DFT results

According to LDA+U, a sheet of MnS2O6F2 (space group P-3) (1 layer) has a net magnetization of 0.5 Bohr magnetons per atom.
At the PBEsol level, the monoclinic FeSeO(010) surface (space group P21/c, no. 14) (5.2-Å-thick slab) shows a net magnetization of 0.5 Bohr magnetons per atom.